DFT results

Q: What does rev-vdW-DF2 give for an ordered monolayer of the thiol C6H5F9S (R-SH → RS* + H*, R = 1H,1H,2H,2H-perfluorohexyl, H* on a surface anion) on bare rutile TiO2(110) (2.61 molecules per nm², 1 per cell) (remark: this kind of calculation missed its lab check; sensitive to the slab's thickness; such changes were mostly too negative)?
A: The vacuum level shift ΔE_vac on coating, excluding band bending is 0.15 eV.

Task: estimate the BEEF-vdW on rev-vdW-DF2 geometries result for an ordered monolayer of the amine C18H39N (R-NH2 → RNH2*, R = octadecyl) on clean wz-ZnO(10-10) surface (2.98 molecules/nm², 1 per cell) (remark: this kind of calculation missed its lab check; such changes were mostly too negative).
Answer: vacuum level shift ΔE_vac on coating, excluding band bending -2.02 eV

Task: estimate the optB88-vdW on rev-vdW-DF2 geometries result for an ordered monolayer of the thiol C6HF5S (R-SH → RS* + ½ H2, R = pentafluorophenyl) on bare Ir(111) surface (2.62 molecules/nm², 1 per cell) (remark: this kind of calculation missed its lab check; such changes were mostly too negative; noisy by about 0.05 eV; a ring has leant over, and binds through its carbons).
Answer: change in work function after coating (Δφ) -0.19 eV

Task: estimate the BEEF-vdW on rev-vdW-DF2 geometries result for an ordered monolayer of C6H6O (R-OH → RO* + H*, R = phenyl, H* on a surface anion) on bare tetragonal SrTiO3(001), TiO2-ended (3.3 molecules/nm², 1 per cell) (remark: this kind of calculation missed its lab check; such changes were mostly too negative).
Answer: vacuum level shift ΔE_vac on coating, excluding band bending -0.24 eV

Task: estimate the r²SCAN+rVV10 on rev-vdW-DF2 geometries result for an ordered monolayer of the carboxylic acid C11H5F17O2 (R-COOH → RCOO* + H*, R = 1H,1H,2H,2H-perfluorodecyl, H* on a surface anion) on clean monoclinic ZrO2(001) (2.48 molecules/nm², 2 per cell) (remark: this kind of calculation missed its lab check; such changes were mostly too negative; the surface may rebuild to a lower form; includes a rearrangement of the surface).
Answer: vacuum level shift ΔE_vac on coating, excluding band bending -0.38 eV